HfSiO4 (I41/amd), Ti on Hf's site next to a vacancy of O, charge -1, spin 1/2, about Cs symmetry, nucleus: O with 1 Si at 1.61 Å, 1 Ti at 2.11 Å and 1 Hf at 2.20 Å, 2.11 Å from the atom with the most spin
functional: r2SCAN on HSE06 geometries
¹⁷O quadrupole coupling constant: 2.88 MHz
∫(ρ↑ − ρ↓) dV over the atom's Voronoi cell: 0.017 electrons

quartz (SiO₂) (#154), Zr substitutional on Si neighboring the Cu interstitial (Zr_Si–Cuᵢ), charge +2, spin 1/2, about C1 symmetry, nucleus: O with 2 Si at 1.68 Å and 1 Cu at 1.92 Å, 1.92 Å from the atom with the most spin
functional: r2SCAN on HSE06 geometries
¹⁷O quadrupole coupling constant: 5.24 MHz
∫(ρ↑ − ρ↓) dV over the atom's Voronoi cell: 0.055 electrons